Task: estimate the r²SCAN result for a (100)-oriented CuNi3Zn4 surface (space group Pmm2, no. 25) (NM calculation).
Answer: surface energy 1.51 J/m2

Task: estimate the r²SCAN result for MoN2Ni (space group P63/mmc, no. 194).
Answer: density 8.05 g/cm³, energy above competing phases 5 meV/atom, cohesive energy 5.29 eV/atom and states at Fermi level 0.07 per eV per atom

Q: What does HSE06 give for Zn3BeS4 (space group R3m)?
A: The computed band gap is 3.83 eV.

Task: estimate the HSE06 result for strontium sulfate (SrSO4) (space group I41/a, no. 88).
Answer: least vertical distance from the electrons' band to the next, near its edge, in HSE06, up to 5 eV 0.76 eV

Task: estimate the r²SCAN result for ReAuAlSi (space group P4/nmm).
Answer: formation energy -0.44 eV/atom

Q: What does HSE06 give for Ca5Mg4O24V6 (space group I4122, no. 98)?
A: The formation energy is -2.85 eV/atom.

Q: What does r²SCAN give for Al5Ni29P5 (space group Pmmm, no. 47)?
A: The volume is 11.1 Å³/atom.

Q: What does HSE06 give for Li12Mo6O23Se (space group P1, no. 1)?
A: The computed least direct gap is 4.10 eV, the computed band gap with spin-orbit coupling is 4.01 eV, the density is 3.11 g/cm³ and the energy above competing phases is 27 meV/atom.